At the r²SCAN level, tetragonal Ba2Zn4In3Sn (P-4m2) shows a G of 21.4 GPa, a Young's modulus of 55.7 GPa, a Poisson coefficient of 0.30, a density of 6.50 g/cm3, a bulk modulus (K) of 46.4 GPa and a universal anisotropy of 0.06.